First-principles data

Calculations on SrRuO5 (P-1) with r2SCAN meta-GGA yield a ΔH_f of -1.5 eV/atom.
With r2SCAN meta-GGA, we obtain for LiZn2FeS4 (Pmc2_1) a maximum atomic magnetic moment μ_max of 3.45 μ_B, a saturation magnetic polarisation J_s of 0.00 T and an energy of the lowest non-ferromagnetic order relative to the ferromagnetic state of -385 meV per magnetic atom.
With GW (G₀W₀@HSE06), we obtain for Cd8Te7Se (F-43m) a computed electronic band gap of 1.8 eV.
Calculations on NdNiSb (F-43m) (temperature: 300, doping: 20) with r2SCAN meta-GGA (remark: 4f levels left out) yield a Fermi surface complexity factor at 300 K for an electron concentration of 10²⁰ cm⁻³ of 7.2, an n-type PF_best/PF_worst at 300 K and the optimal doping for the best axis of 1.0, a complexity factor N_v*K* at a hole doping level of 10²⁰ cm⁻³ and T = 300 K of 3.2 and a p-type power factor anisotropy at 300 K (best-axis peak over worst-axis value at the same doping) of 1.0.
With r2SCAN meta-GGA, we obtain for Be4In3AlB4S16 (P-4) a ΔH_f of -0.8 eV/atom.
With r2SCAN meta-GGA, we obtain for Ti4MnIn3 (P4/mmm) a D_calc of 6.61 g/cm³, an energy relative to the most stable decomposition products of 32 meV atom⁻¹, an energy of cohesion of 3.88 eV/atom and an electronic density of states at the Fermi level N(E_F) of 0.53 per eV per atom.
Calculations on Ca3ZnCoO6 (C2/c) with r²SCAN+U yield a bulk modulus B of 122 GPa.
With r2SCAN meta-GGA, we obtain for KCu2Ni2S3 (Pmm2) a D_calc of 4.70 g/cm³, an energy relative to the most stable decomposition products of 107 meV atom⁻¹, an energy of cohesion of 3.84 eV/atom and an electronic density of states at the Fermi level N(E_F) of 0.41 per eV per atom.
With r2SCAN meta-GGA, we obtain for YZrIrO6 (P321) a D_calc of 6.81 g/cm³, an energy relative to the most stable decomposition products of 92 meV atom⁻¹ and an energy of cohesion of 6.35 eV/atom.
With derived from diffusion Monte Carlo on cohesion (with LDA's fixed nodes) and from the RPA on formation and cohesion (on r²SCAN's orbitals), we obtain for BeTe (F-43m) a RPA underestimation of the cohesive energy of 0.12 eV/atom.
With r2SCAN meta-GGA, we obtain for Ce3EuErN5 (Cm) a V/N of 16 A^3/atom.
Calculations on Gd2RuO5 (P21/c) with r²SCAN+rVV10 yield a V/N of 12 A^3/atom.
Calculations on ReSi18(NH)9(NH2)N20 (P1) with r2SCAN meta-GGA yield a V/N of 10 A^3/atom.
Calculations on CaCoC (P21/c) with r2SCAN meta-GGA (remark: not an altermagnet) yield a current spin polarization along the optimal direction of 0.00 %, a max. AM spin splitting of 0.00 eV and a mean altermagnetic spin-splitting energy ⟨ΔE⟩ of 0.000 eV.
Calculations on Hf2S5 (P2_1/m) with r²SCAN+rVV10 yield a ΔH_f of -1.6 eV/atom.
With r2SCAN meta-GGA, we obtain for Cu6Ni2Al3GeS12 (I-4) a bulk modulus B of 86 GPa.
With r2SCAN meta-GGA, we obtain for a (110)-oriented Fr3ScF6 surface (Fm-3m) a surface energy γ of 0.2 J m-2.
Calculations on Sc2Ge2TeF13 (P21/c) with G₀W₀@HSE06 yield a lowest direct QP gap from one-shot GW starting from HSE06 of 3.03 eV and a minimum direct gap minus fundamental gap (G0W0 on HSE06) of 0.31 eV.
With r2SCAN meta-GGA, we obtain for the (100) surface of Hf2Se3 (Fddd) a surface energy γ of 0.5 J m-2.
Calculations on SrRu2Te5 (Pmn2_1) with r2SCAN meta-GGA yield a ΔH_f of -0.5 eV/atom.
With r2SCAN meta-GGA, we obtain for Sc4ZrN2 (R3m) (remark: the magnetic order is undecided) a net magnetization of 0.0 μB per atom.
With r2SCAN meta-GGA, we obtain for P4Se2S8 (I4_1/amd) a bulk modulus B of 4 GPa.
With r2SCAN meta-GGA, we obtain for a (100)-oriented BaC3P3O9NH10 surface (P-1) a surface energy γ of 0.3 J m-2.
Calculations on Mn2FeO3 (Ibam) with r2SCAN meta-GGA yield a ΔH_f of -1.6 eV/atom.
With r²SCAN+rVV10, we obtain for a (100)-oriented Ca2SnS4 surface (Fd-3m) a surface energy γ of 0.6 J m-2.
Calculations on W2Fe3Co (R-3m) with r2SCAN meta-GGA yield a net magnetization of 1.5 μB per atom.
With r2SCAN meta-GGA, we obtain for GaRuNbO6 (P-1) a V/N of 11 A^3/atom.
Calculations on Cu2MnSnO4 (C2/m) with r²SCAN+U yield a D_calc of 5.78 g/cm³ and an energy relative to the most stable decomposition products of 50 meV atom⁻¹.
With r2SCAN meta-GGA, we obtain for a (100)-oriented LiCu3Ti2O6 surface (C2/m) an E_vac − E_VBM of 5.2 eV.
With r²SCAN+rVV10, we obtain for Ti4CO2 (R-3m) a ΔH_f of -2.0 eV/atom.
With r²SCAN+U, we obtain for Au5VO4 (C2/c) a net magnetization of 0.0 μB per atom.
With r²SCAN+U, we obtain for CoAlO3 (C2/m) a V/N of 9 A^3/atom.